Co<sub>4</sub>Pd<sub>3</sub>Ni<sub>3</sub> [P3m1, trigonal], indium incorporated on the palladium sublattice (InPd) (site 1 of 3), 16.7% In doping by DFT-PBEsol → lattice constant a 2.615 Å, lattice constant c 20.49 Å, average distance from the dopant site to its 12 nearest neighbors 2.666 Å, volumetric strain based on volume per atom 2.229 %
GaAl3As2P2 [Pm], neutral P-on-Al antisite (site 3 of 3), 32-atom cell by HSE06@PBE → computed largest spacing between adjacent energy levels near the Fermi level 0.816 eV, computed ε(lowest unoccupied) − ε(highest occupied) 0.533 eV
MgSc<sub>2</sub>Pd<sub>4</sub>Sn (11-20) surface [R-3m, rhombohedral], thickness t = 9.1 Å by DFT-PBEsol → computed bandgap energy 0.00 eV
Si<sub>3</sub>As<sub>4</sub> [P-43m, cubic], phosphorus incorporated on the arsenic sublattice (PAs), 1 of 16 replaced by PET-OMAD-S (machine-learned potential) → energy of substitution -0.16 eV
MgLa<sub>2</sub>Zn<sub>3</sub>Al<sub>4</sub> [C222, orthorhombic], tin incorporated on the aluminum sublattice (SnAl) (site 1 of 3), 1 of 12 replaced by DFT-r2SCAN → lattice constant a 6.143 Å, unit cell dimension b 6.150 Å, lattice constant c 11.14 Å, average distance from the dopant site to its 4 nearest neighbors 2.722 Å, volumetric strain based on volume per atom 1.234 %
Heusler ZrNi<sub>2</sub>Sn by DFT-PBEsol → enthalpy of formation -0.57 eV/atom
LaIr<sub>2</sub>GaGe (1 0 0) surface [P4/nmm, tetragonal], thickness t = 8.4 Å by DFT-r2SCAN → average DOS within approximately ±0.2 eV of the Fermi level 0.528 states/eV per atom
Ag<sub>3</sub>Cu<sub>3</sub>P<sub>2</sub>S<sub>8</sub> [P1, triclinic], mercury incorporated on the copper sublattice (HgCu) (site 2 of 3), 1 of 6 replaced by SCAN+rVV10 (remark: doubtful: it includes the strain energy of another functional's geometry) → energy of substitution 1.81 eV
Ag<sub>2</sub>MnSnS<sub>4</sub> [I-42m, tetragonal], aluminum incorporated on the tin sublattice (AlSn), 1 of 4 replaced by DFT-r2SCAN → average DOS within approximately ±0.4 eV of the Fermi level 0.236 states/eV per atom, spin polarization ratio near the Fermi energy 70.79 %, net magnetic moment of the simulation cell (spin only) 19 μ_B, highest spin magnetic moment among all atomic sites 4.309 μ_B
FrSnTe<sub>3</sub> [P-1, triclinic], lead incorporated on the tin sublattice (PbSn), 1 of 6 replaced by DFT-r2SCAN → computed largest spacing between adjacent energy levels near the Fermi level 0.999 eV, computed ε(lowest unoccupied) − ε(highest occupied) 0.999 eV
ScW (0 0 1) surface [P4/nmm, tetragonal], thickness t = 15.0 Å by SOGGA (remark: doubtful: it includes the strain energy of another functional's geometry) → specific surface energy 0.88 J/m^2
MoReS<sub>3</sub>Te [Pm, monoclinic], antimony incorporated on the molybdenum sublattice (SbMo) (3-fold site), 1 of 4 replaced by rVV10 → energy of substitution 3.19 eV
MgScIr<sub>4</sub>Ga<sub>2</sub> [P4/mmm, tetragonal] by DFT-r2SCAN → enthalpy of formation -0.70 eV/atom
FeCoPdNi [P4mm, tetragonal], neutral vacancy on the nickel sublattice (VNi), supercell of 32 atoms by DFT-PBEsol → average DOS within approximately ±0.4 eV of the Fermi level 1.044 states/eV per atom, spin polarization ratio near the Fermi energy -65.92 %, net magnetic moment of the simulation cell (spin only) 44.11 μ_B, highest spin magnetic moment among all atomic sites 2.820 μ_B
In<sub>5</sub>GaAl<sub>2</sub>As<sub>8</sub> [Pm, monoclinic], neutral vacancy on the indium sublattice (VIn) (site 5 of 5), supercell of 32 atoms by DFT-r2SCAN → mean outward displacement of first-shell atoms from the defect site -0.297 Å, maximum host-atom displacement 0.361 Å
MnNi3 [P63/mmc], (0001) surface, 6.1 Å film by DFT-HSE06 → computed bandgap energy 0.00 eV [expt.: bulk MnNi3 (ordered fcc, Pm-3m): band gap = 0 eV (metallic, no gap)]
Zn<sub>6</sub>Se<sub>5</sub>Te [Cm, monoclinic] by r2SCAN+rVV10 → computed largest spacing between adjacent energy levels near the Fermi level 1.517 eV, computed ε(lowest unoccupied) − ε(highest occupied) 1.517 eV
Nb<sub>3</sub>Ru<sub>4</sub>Ga [R-3m, rhombohedral] by DFT (LDA) → average DOS within approximately ±0.4 eV of the Fermi level 0.854 states/eV per atom
Co6BGe2 [P-62m], Zn substituting for Ge, 1 in 6 by DFT-PBEsol → average DOS within approximately ±0.4 eV of the Fermi level 1.173 states/eV per atom, spin polarization ratio near the Fermi energy -49.05 %, net magnetic moment of the simulation cell (spin only) 15.91 μ_B, highest spin magnetic moment among all atomic sites 1.107 μ_B
Ca<sub>6</sub>Au<sub>5</sub>Cu [Cmmm, orthorhombic], neutral calcium-on-gold antisite (CaAu) (site 1 of 3), 36-atom supercell, elemental reference states by PET-MAD-S 1.6 (machine-learned potential) → E<sub>form</sub> 2.22 eV
KScSe<sub>2</sub> (11-20) surface [R3m, rhombohedral], thickness t = 17.7 Å by DFT-r2SCAN → ionization potential 4.56 eV
CoNiAs [Pnma], (010) surface, 7.0 Å film by DFT-r2SCAN → specific surface energy 1.72 J/m^2
TiCuGeSi [P4/nmm, tetragonal], neutral copper-on-silicon antisite (CuSi), supercell of 32 atoms by DFT-PBEsol → average DOS within approximately ±0.4 eV of the Fermi level 0.482 states/eV per atom
W<sub>6</sub>PCl<sub>17</sub> [Imm2, orthorhombic], neutral native chlorine interstitial (Cl<sub>i</sub>), supercell of 24 atoms by HISS → computed ε(lowest unoccupied) − ε(highest occupied) 1.404 eV, net magnetic moment of the simulation cell (spin only) 1 μ_B, highest spin magnetic moment among all atomic sites 0.944 μ_B